Simulation summary

crystal; system; theory; remark; result
Ta solute at the fcc Cu Σ5 (001) twist boundary; 1.56 at/nm² of solute; r2SCAN meta-GGA; this method missed its lab check; min. E_seg, E(most stable segregation site) − E(most stable site in bulk Cu) -0.49 eV
lateral Al transport along the coincidence interface of the (111) face of Cu with the Si-terminated (111) face of 3C-SiC; lattices matched 13:9 by surface cells, in-plane rotation 13.9°, SiC lattice strained to fit by -1.4% and -1.4%; RPBE; "the same calculation in r2SCAN missed its lab check; an idealized interface"; segregation energy, E_seg, with respect to the most stable bulk site in Cu (negative for attraction) 0.00 eV